According to DFT-r2SCAN, a neutral Ni vacancy in K3NiO2 (P41212) (24-atom cell) has a mean radial displacement of the defect's first coordination shell (positive outward) of 0.232 Å and a largest atomic shift in the host crystal of 0.862 Å.
According to DFT-r2SCAN, cubic AgAt (F-43m, cubic) has a unit-cell edge length a of 6.761 Å.